Calculated properties

1. monoclinic HfO₂, defect pair of Ta replacing Hf and N replacing O, at the O site with 4 Hf neighbors (average distance 2.20 Å), spin moment 1 μB in the +1 charge state and 0 μB in the 0 charge state, with the +1 charge state in a metastable structure: DFT (r2SCAN) (remark: one charge is never the lowest (negative U); such barriers missed their lab check, and real ones can be far lower) classical capture barrier from the configuration-coordinate curves (electron capture at charge +1) 1.71 eV
2. 3C-SiC (No. 216), C vacancy, total magnetic moment 1 μB for q = +1 and 0 μB for q = 0: DD-r²SCAN (remark: a lower electronic state was found; such barriers missed their lab check, and real ones can be far lower) classical capture barrier from the configuration-coordinate curves (electron capture at charge +1) 0.01 eV, Marcus capture barrier (electron capture at charge +1) 0.01 eV, classical capture barrier from the configuration-coordinate curves (hole capture at charge 0) 0.82 eV, Marcus capture barrier (hole capture at charge 0) 0.67 eV